Calculated properties

monoclinic hafnium oxide [P21/c], mercury substitutional on hafnium (HgHf), total spin moment of 1 μB in the -3 charge state and 0 μB in the -4 charge state, with a metastable structure in the -3 charge state
functional: HSE06 + one-dimensional multiphonon theory
remark: one charge is never the lowest (negative U); it has rearranged away from the named sites; the repulsion is overstated; such values missed their lab check badly, and real capture can be far faster
electron trapping cross-section at 300 K, direct multiphonon mechanism, trap charge -3 before capture: 5e-21 cm²
electron trapping cross-section at 150 K, direct multiphonon mechanism, trap charge -3 before capture: 1.2e-22 cm²
electron trapping cross-section at 450 K, direct multiphonon mechanism, trap charge -3 before capture: 2.7e-20 cm²
nonradiative electron capture coefficient at 300 K, direct multiphonon emission, for a center initially in charge state -3: 4.7e-14 cm³/s
Eσ for electron capture near 300 K, initial charge state q = -3: 0.12 eV